Computed values

Compound & Space group & Case & Theory & Total energy per atom referenced to zero strain [meV atom⁻¹] & Average in-plane stress (tensile positive) [GPa] \\
\hline
zinc-blende InSb & F-43m & +1% biaxial strain in the (001) plane & PET-OMAD-S+D3(BJ) (machine-learned potential) & 0.969 & 0.494 \\